DFT results

Crystal  Space group  Theory  Result
BaAlAsO  Cmcm  r2SCAN meta-GGA  shear modulus 46 GPa; Young's modulus of elasticity 110 GPa
Bi2Al8O15  C2/c  r2SCAN meta-GGA  density 5.81 g/cc; formation energy ΔEcp relative to the most competing phases 35 meV/atom; cohesive energy 5.92 eV per atom